Computed values

GGA-PBEsol run on Mg2Y3Sc in #123, (101) face, 10.4 Å slab finished: E_vac − EF = 3.27 eV
GGA-PBEsol run on YTaN2 in #194, (11-20) face, 4.7 Å slab finished: E_vac − EF = 3.21 eV
TM run on BaMgAu2Zn in #119, (100) face, 8.7 Å slab finished: E_vac − EF = 3.35 eV
r²SCAN run on Hf2PtAu, (001)-oriented film, thickness t ≈ 13 Å (ordered-cell indices), Ti substitution at the outermost Hf sites (remark: doubtful) finished: E_vac − EF = 3.71 eV
BEEF-vdW run on Sr2Pt2Al3 in #12, (001) face, 19.4 Å slab finished: E_vac − EF = 3.47 eV
HSE run on Ca2LaCu4Ga2 in #12, (110) face, 7.8 Å slab finished: E_vac − EF = 3.16 eV
vdW-DF3-opt1 run on Ti3Cu2Ga in #123, (110) face, 7.9 Å slab finished: E_vac − EF = 4.13 eV
vdW-DF-cx run on Nb2CuZn3 in #194, (10-10) face, 13.0 Å slab finished: E_vac − EF = 3.55 eV
GGA-PBEsol run on Be2SnGeP4 in I-4, (100) surface, 7.9 Å film finished: E_vac − EF = 5.06 eV
GGA-PBEsol run on Nb2W2Mo3 in #12, (001) face, 21.1 Å slab finished: E_vac − EF = 3.90 eV
HSE run on CaCo2Si2 in I4/mmm, (100) surface, 9.6 Å film finished: E_vac − EF = 4.04 eV
r²SCAN run on VGaO2 in #166, (11-20) face, 8.3 Å slab finished: E_vac − EF = 3.92 eV
optB86b-vdW run on Mg3Ga in #221, (111) face, 12.4 Å slab finished: E_vac − EF = 3.86 eV
HSE run on Nb2Pt in #140, (101) face, 8.0 Å slab finished: E_vac − EF = 4.25 eV
HSE run on NiAuZn3 in #11, (010) face, 7.3 Å slab finished: E_vac − EF = 4.40 eV
r²SCAN+SOC run on Ti2MoAl in #123, (110) face, 9.1 Å slab finished: E_vac − EF = 4.62 eV
r²SCAN run on MoVC2 in P-3m1, (10-10) surface, 12.4 Å film finished: E_vac − EF = 4.58 eV
r²SCAN run on Y2CoZn in #123, (110) face, 7.2 Å slab (remark: doubtful) finished: E_vac − EF = 3.44 eV
HSE03 run on CoCrP2 in #11, (001) face, 17.3 Å slab (remark: doubtful: the cells may be in different spin or electronic states, so their differences needn't come from the stated change) finished: E_vac − EF = 5.47 eV
r²SCAN run on Mn8N, (111)-oriented film, roughly 8 Å in thickness, outermost Mn sites occupied by Ni (remark: doubtful) finished: E_vac − EF = 5.11 eV
optB88-vdW run on δ-Pd2Al3 in #164, (11-20) face, 4.2 Å slab finished: E_vac − EF = 4.64 eV
GGA-PBEsol run on Pd5Au in #12, (010) face, 4.1 Å slab finished: E_vac − EF = 4.71 eV
r²SCAN run on Ta2VC2, (11-20)-oriented film, thickness t ≈ 9 Å (ordered-cell indices), Nb substitution at the outermost Ta sites (remark: doubtful: the cells may be in different spin or electronic states, so their differences needn't come from the stated change) finished: E_vac − EF = 3.62 eV
HISS run on Y3Ru2Zn in #123, (110) face, 9.6 Å slab finished: E_vac − EF = 3.58 eV